Calculated properties

Crystal & Space group & Case & Functional & Remark & Result & experimental value \\
\hline
SiGe & C2/c & - & HSE06@PBE & - & calculated maximum gap around the Fermi energy 1.095 eV; calculated HOMO-LUMO gap 1.095 eV & Si0.5Ge0.5 (alloy, amorphous): optical gap = 1.45 eV (film, hydrogenated a-Si,Ge:H, about 50 at.% Ge, glow discharge, Tauc plot) \\
PtPdSi2 & P2_1/m & - & DFT-PBE & - & closest atom–atom distance 2.443 Å & - \\
Al2PAs & R3m & - & DFT-PBEsol & - & lowest zone-center optical phonon frequency (negative if imaginary) 85.09 cm⁻¹; direction-averaged optical dielectric constant 8.911; mean long-wavelength refractive index 2.985; birefringence Δn (n_e − n_o) 0.000 & - \\
Si3C2Ge & Imm2 & (100)-oriented surface, t_film = 9.4 Å & DFT-PBEsol & - & ionization potential (IP) 5.31 eV & - \\
rocksalt YN & - & (001)-oriented surface, t_film = 7.3 Å & HSE06@PBE & - & calculated energy gap 1.44 eV & bulk YN (Fm-3m): band gap = 1.5 eV \\
Sc2InAlN4 & Pmmm & - & DFT-PBE & - & compression modulus 194 GPa & - \\
MgZnSiO4 & I2_12_12_1 & Zn-site Cd, on 1 of 4 sublattice sites & DFT-PBEsol & - & calculated maximum gap around the Fermi energy 3.088 eV; calculated HOMO-LUMO gap 3.088 eV & - \\
YInScAlN4 & P2/m & - & PET-OMat-S+D3(BJ) (machine-learned potential) & doubtful: the cell and its end members may not have kept one structure & ΔH_mix relative to Y2ScAlN4 (P2/m) and In2ScAlN4 (P2/m) -38.22 meV atom⁻¹ & - \\
TaWMo2Se8 & P-6m2 & - & PBE+rVV10L & - & electronic DOS in a window of about ±0.4 eV centered on the Fermi energy 0.203 states/eV per atom & - \\
HfZr2TiN4 & P2/m & +1.2% (001) biaxial strain ({0001} of the parent hexagonal lattice) & DFT (LDA) & - & electronic DOS in a window of about ±0.4 eV centered on the Fermi energy 0.366 states/eV per atom & - \\
L10 NiPt & P4/mmm & (101) surface, 17.4 Å film & DFT-PBE & - & electronic DOS in a window of about ±0.2 eV centered on the Fermi energy 1.513 states/eV per atom; spin polarization near the Fermi level -58.37 %; maximum site-projected spin moment 0.846 Bohr magnetons & - \\
Al2TeSe & P3m1 & I substituting for Te (site 1 of 2), 1 in 8 & rev-vdW-DF2 & doubtful: the moment doesn't fit the electron count, so bands are partly filled on this k-mesh & total magnetic moment per cell 0.778 Bohr magnetons; maximum site-projected spin moment 0.041 Bohr magnetons & - \\
Ba2GeSe2TeS & Pm & - & DFT-r2SCAN & doubtful & effective mass of electrons 0.54 m_0 & - \\
Sn2S3Se & Cm & - & rev-vdW-DF2 & - & atomic volume 23.9 A^3/atom & - \\
IrPtSi2 & P2_1/m & (010)-oriented surface, t_film = 7.1 Å & DFT (LDA) & - & WF 5.11 eV & - \\
C54 TiSi2 & Fddd & (001) surface, 8.6 Å film & DFT-PBE & - & average nearest-neighbour interatomic distance 2.506 Å; extent of the slab's atomic coordinates along the surface normal 6.424 Å; closest atom–atom distance 2.477 Å & - \\